First-principles data

According to r2SCAN with HSE06 band edges, a lithium-for-calcium substitution (LiCa) in Sc$_2$CaS$_4$ (Pnma, #62) (remark: further charges may be stable) has a unpaired electrons (charge 0) of 1 and a unpaired electrons (charge -1) of 0.00.

According to r2SCAN, a dilute Al solute in Hf$_6$CO (P$\bar{3}$1c, #163) (remark: it replaces Hf; with a chemical potential of -0.06 eV for the replaced atom) has a heat of solution from its element of 0.85 eV.

According to r2SCAN, the Mg$_7$Ba$_6$F$_{26}$ (123) surface (Immm, #71) (F termination above 2 F, F, 2 F, MgF$_5$, Mg and Ba$_3$Mg$_2$F$_2$, from the bulk band edges) has an electron affinity of 0.4 eV.

At the HSE06 level, the GaY$_3$O$_6$ (010) surface (Cmc2$_1$, #36) (2 O termination above O and 3 Y, from the bulk band edges) shows an ionization energy of 8.0 eV.

At the HSE06 level, a zinc self-interstitial (Zn$_\text{i}$) in Zn$_7$MgSe$_8$ (F$\bar{4}$3m, #216) (remark: further charges may be stable) shows a transition level above valence band (+2/0) of 2.10 eV and a transition level below conduction band (+2/0) of 0.39 eV.

According to r2SCAN, a neutral B vacancy in Ta3B4 (Immm) (site 4i at 0 0 0.44, B-rich) has a unrelaxed formation energy of 0.93 eV and a change of net moment of 0.0 μB.

At the r2SCAN+rVV10 with HSE06 band edges level, interstitial Zr in Zr2SeS3 (C2/m) (in the growth that favours it most) (remark: further charges may be stable) shows a formation energy with Fermi level at valence band top (charge +4) of -4.09 eV, a formation energy with Fermi level at valence band top (charge +3) of -3.02 eV, a formation energy with Fermi level at valence band top (charge +2) of -1.92 eV, a formation energy with Fermi level at valence band top (charge +1) of -0.63 eV and a formation energy with Fermi level at valence band top (charge 0) of 0.70 eV.

At the r2SCAN with HSE06 band edges level, a gallium antisite on the nitrogen site (GaN) in GaCa$_6$N$_5$ (P6$_3$/mcm, #193) (site 6g at 0.7 0 0.25) (remark: further charges may be stable) shows a transition level above valence band (+3/+2) of 0.75 eV and a transition level below conduction band (+3/+2) of 0.88 eV.

At the r2SCAN+U level, V$_2$MgO$_4$ (I4$_1$/a, #88) shows a formation energy of -2.7 eV/atom.

According to r2SCAN+rVV10 with HSE06 band edges, Zn on In's site in AgMg2InTe4 (I-42m) (in the growth that favours it most) has a formation energy with Fermi level in mid gap of 0.33 eV.

At the r2SCAN level, the AgSrP (10$\bar{1}$2) surface (P6$_3$/mmc, #194) (AgP termination above 2 Sr, from the bulk band edges) shows an ionization energy of 3.0 eV.

At the r2SCAN level, the (100) surface of TaNb5Sb2 (P-4m2) (ending in Nb2Sb over Nb and, on the other side, ending in Nb over TaNbSb) shows a mean surface energy of 2.21 J/m² and a mean tensile surface stress averaged over directions of 2.3 N/m.